At the DFT-HSE06 level, the WIrCo2(001) surface (No. 63) (8.3 Å slab) shows a DOS within ~0.2 eV of E_F of 0.359 states/eV per atom, a spin polarization near the Fermi level of 30.35 % and a maximum local spin moment of 1.978 μ_B.
At the DFT-r2SCAN level, the (11-20) surface of Sc2Pd3Sn2 (R3m) (11.3 Å film) shows a DOS within ~0.2 eV of E_F of 0.637 states/eV per atom.
According to DFT-HSE06, the CaPd2GaGe(100) surface (No. 129) (4.2 Å slab) has a DOS within ~0.2 eV of E_F of 0.415 states/eV per atom.
According to DFT-HSE06, the Mg4Ag5Sn(110) surface (No. 123) (4.8 Å slab) has a DOS within ~0.2 eV of E_F of 0.319 states/eV per atom.
At the DFT (LDA) level, a (001) film of La2Au4Ag3 (about 7 Å thick (on the ordered crystal's own axes)) shows a DOS within ~0.2 eV of E_F of 0.515 states/eV per atom.
At the DFT-PBEsol level, the Mg2Cu3P(10-10) surface (No. 194) (4.3 Å slab) (remark: doubtful) shows a DOS within ~0.2 eV of E_F of 0.191 states/eV per atom.
At the DFT-HSE06 level, the Ta5W4Pd(101) surface (No. 123) (12.7 Å slab) shows a DOS within ~0.2 eV of E_F of 0.591 states/eV per atom.
At the BEEF-vdW level, the VCoGe(100) surface (No. 62) (8.9 Å slab) shows a DOS within ~0.2 eV of E_F of 0.645 states/eV per atom.
At the DFT-r2SCAN level, a (001) film of RuGaO4 (about 8 Å thick ({101} on the underlying tetragonal axes), with Se for the outermost O) shows a DOS within ~0.2 eV of E_F of 0.406 states/eV per atom.
According to DFT-HSE06, a (100)-oriented slab of BaAg2GaGe (slab thickness of about 9 Å, indexed in the ordered cell, Ag atoms nearest the surface replaced with Au) (remark: doubtful) has a DOS within ~0.2 eV of E_F of 0.413 states/eV per atom.
At the DFT-HSE06 level, the Nb6Ru7(10-11) surface (No. 166) (8.7 Å slab) shows a DOS within ~0.2 eV of E_F of 0.612 states/eV per atom.
At the DFT-r2SCAN level, HfZrMoZn (No. 216) shows a DOS within ~0.2 eV of E_F of 0.829 states/eV per atom and a mean magnitude of the group velocity on the Fermi surface of 3.729 10⁵ m/s.
At the r2SCAN+SOC level, IrRh2Pt (No. 123) shows a DOS within ~0.2 eV of E_F of 1.078 states/eV per atom and a mean magnitude of the group velocity on the Fermi surface of 4.447 10⁵ m/s.
According to r2SCAN+D3(BJ)-ATM, a sheet of OsO2Cl2 (I4/mmm) (1 layer) (remark: doubtful) has a DOS within ~0.2 eV of E_F of 0.601 states/eV per atom, a spin polarization near the Fermi level of -47.48 % and a maximum local spin moment of 0.428 μ_B.
According to DFT-HSE06, the PdNi4Cu4(001) surface (No. 139) (7.1 Å slab) has a DOS within ~0.2 eV of E_F of 0.242 states/eV per atom and a maximum local spin moment of 0.999 μ_B.
According to DFT-PBEsol, FeCu2Al4 (No. 166) has a DOS within ~0.2 eV of E_F of 0.348 states/eV per atom.
At the DFT-r2SCAN level, the (10-10) surface of BaCrS3 (P63/mmc) (22.8 Å film) shows a DOS within ~0.2 eV of E_F of 0.665 states/eV per atom, a spin polarization near the Fermi level of 82.93 % and a maximum local spin moment of 2.374 μ_B.
At the DFT-r2SCAN level, a (110)-oriented slab of Pd2InAl (~9 Å thick, outermost Al replaced by Hf) shows a DOS within ~0.2 eV of E_F of 0.559 states/eV per atom.
According to DFT-PBEsol, the (110) surface of IrRhNi2Al4 (P4/mmm) (10.4 Å film) has a DOS within ~0.2 eV of E_F of 0.439 states/eV per atom.
According to DFT-PBEsol, a (001)-oriented slab of Ta3GeSi5 (~13 Å thick ({0001} of the parent hexagonal lattice)) has a DOS within ~0.2 eV of E_F of 0.643 states/eV per atom.
According to DFT-PBEsol, the (010) surface of Mg2La3Pt2AuIn (Amm2) (13.2 Å film) has a DOS within ~0.2 eV of E_F of 0.848 states/eV per atom.
According to DFT-PBEsol, the Co5Pd(10-10) surface (No. 164) (13.1 Å slab) has a DOS within ~0.2 eV of E_F of 1.075 states/eV per atom, a spin polarization near the Fermi level of -71.41 % and a maximum local spin moment of 1.948 μ_B.
According to DFT (LDA), the UPdIn(10-10) surface (No. 189) (6.2 Å slab) has a DOS within ~0.2 eV of E_F of 3.021 states/eV per atom, a spin polarization near the Fermi level of 73.08 % and a maximum local spin moment of 2.297 μ_B.
At the BEEF-vdW level, a (11-20)-oriented slab of RhCo3Pt (slab thickness of about 8 Å) shows a DOS within ~0.2 eV of E_F of 1.216 states/eV per atom, a spin polarization near the Fermi level of -38.73 % and a maximum local spin moment of 1.939 μ_B.
At the HSE12s level, TaNi4Al5 (No. 123) shows a DOS within ~0.2 eV of E_F of 0.274 states/eV per atom.
According to DFT-r2SCAN, the Nb2Ni3Si(10-10) surface (No. 194) (12.5 Å slab) has a DOS within ~0.2 eV of E_F of 1.293 states/eV per atom.
At the DFT-PBEsol level, the MgSc3Au2(110) surface (No. 123) (9.7 Å slab) shows a DOS within ~0.2 eV of E_F of 1.100 states/eV per atom.
At the GAM level, the (110) surface of B2 RhGa (Pm-3m) (8.5 Å film) shows a DOS within ~0.2 eV of E_F of 0.411 states/eV per atom.
According to DFT-HSE06, the Sc2HfIn3(101) surface (No. 123) (9.2 Å slab) has a DOS within ~0.2 eV of E_F of 0.603 states/eV per atom.
According to HISS, a (100) film of Ta3Mo (about 9 Å thick ({110} on the underlying cubic axes)) has a DOS within ~0.2 eV of E_F of 0.691 states/eV per atom.
At the DFT-PBEsol level, Mn2Ga2Si (P-3m1) shows a DOS within ~0.2 eV of E_F of 0.624 states/eV per atom, a spin polarization near the Fermi level of 31.58 %, a Voigt–Reuss–Hill shear modulus of 63.67 GPa, an isotropic Young's modulus in the Voigt–Reuss–Hill (VRH) scheme of 165.0 GPa, a C11 of 227.8 GPa and a C12 of 131.7 GPa.
According to DFT-r2SCAN, the (001) surface of MnIr2Ni6 (P-1) (5.4 Å film) (remark: not the ground state) has a DOS within ~0.2 eV of E_F of 0.820 states/eV per atom, a spin polarization near the Fermi level of -28.55 % and a maximum local spin moment of 3.505 μ_B.